Simulation summary

Within r2SCAN+rVV10, Mo on Ir(111)-supported pseudomorphic bilayer Cu (one adatom) (remark: this method missed its lab check on metal adatoms; functionals disagree on its spin; the added element's arrangement is assumed; one such structure, met by chance) is found to have an E<sub>ad</sub> from the free atom, after surface incorporation or rearrangement of -3.463 eV. a single Ru adatom on Ru(0001) with a quarter monolayer of C was studied in r2SCAN+rVV10 (remark: this method missed its lab check on metal adatoms; the added element's arrangement is assumed; one such structure, met by chance), where its E<sub>ad</sub> from the free atom, after surface incorporation or rearrangement equals -6.443 eV. one Ru atom adsorbed on the Cu(110) slab with an applied equibiaxial tensile strain of 1.5% was studied in r2SCAN+rVV10 (remark: this method missed its lab check on metal adatoms; one such structure, met by chance), where its E<sub>ad</sub> from the free atom, after surface incorporation or rearrangement equals -4.676 eV.